DFT results

With r2SCAN, we obtain for Ag6(TeO6)(O2) (R-3) a bulk modulus of 46 GPa.
With r2SCAN, we obtain for GaRuCrTi (F-43m, cubic) a bulk modulus of 181 GPa.
With r2SCAN+rVV10, we obtain for anti-CdCl2-type Cs2O (R-3m) a bulk modulus of 14 GPa.
With r2SCAN, we obtain for Au6AgMg5 (Immm, orthorhombic) a bulk modulus of 96 GPa.